Computed values

With DFT-PBEsol, we obtain for tetragonal InNp2Pt2 (P4/mbm) (remark: not the ground state) a DOS within ~0.4 eV of EF of 2.725 states/eV per atom, a degree of spin polarisation around EF of 77.17 % and a largest atomic spin magnetic moment of 3.290 Bohr magnetons.